Calculated properties

Within HISS+SOC, the (100) surface of Sc2Ga3AlN6 [C2/m] (9.1 Å film) is found to have a calculated min. direct gap of 2.788 eV.
Within HSE, the Zn₂HgS₂Te(100) surface [Imm2, orthorhombic] (8.0-Å-thick slab) is found to have a calculated min. direct gap of 2.422 eV.